DFT results

Compound, Symmetry, Method, Result
orthorhombic AlK4O4Rb, "Pmmn, orthorhombic", DFT-HSE06, calculated minimum direct band gap 3.31 eV
orthorhombic BeGd2O4, "Pnma, orthorhombic", DFT-r2SCAN, calculated minimum direct band gap 3.69 eV
tetragonal Cl6CoMnTl2, "P4/mmm, tetragonal", r²SCAN+U+rVV10, calculated minimum direct band gap 3.05 eV
orthorhombic MgS3Zn2, "Cmc21, orthorhombic", DFT-HSE06, calculated minimum direct band gap 3.83 eV
Rb2PtSe2, Immm, r²SCAN+rVV10, calculated minimum direct band gap 1.88 eV
rhombohedral Cs3Sb2Te3, "R3, rhombohedral", DFT-HSE06, calculated minimum direct band gap 2.18 eV
trigonal B2BaHfO8Sr2, "P-3m1, trigonal", DFT-HSE06, calculated minimum direct band gap 5.45 eV; crystal density 6.19 g/cm³; formation energy with respect to competing phases 115 meV per atom
orthorhombic LaOS2V, "Pnma, orthorhombic", DFT-r2SCAN, calculated minimum direct band gap 0.28 eV